First-principles data

1. the reaction Mo(CO)2* → Mo(CO)* + CO* on Mo(111): rev-vdW-DF2 (remark: this method missed its lab check; the saddle has no imaginary mode on a rigid slab) activation barrier from the adsorbed reactant 0.39 eV
2. dissociation of adsorbed BHOC(CF3)(CHC(CF3)(O)) into adsorbed BOC(CF3)(CHC(CF3)(O)) and an adsorbed H atom on the (0001) surface of Ru: r2SCAN+rVV10//rev-vdW-DF2 (remark: the same calculation in rev-vdW-DF2 missed its lab check) activation barrier from the adsorbed reactant 0.13 eV
3. N2O* → NO* + N* on Rh(111): rev-vdW-DF2 (remark: this method missed its lab check) activation barrier from the adsorbed reactant 0.20 eV, energy of the transition state relative to the gas-phase reactant -0.40 eV